First-principles data

When an F atom (in C4F5; bonded to C; F-C 1.30 Å; one of 2 alike) of reacted hexafluorobutadiene (split into C4F5 (on Hf and O) and F (on Hf)) on bare monoclinic HfO2(-111) (coverage 0.76 per nm²) is calculated with HSE06 ΔSCF on r2SCAN+rVV10 geometries (remark: its lab check passed, but had no case like this; other products may be lower), the F 1s core ionization energy (relative to the vacuum level of the surface with no adsorbate, calibrated using one experimental peak) is 693.68 eV.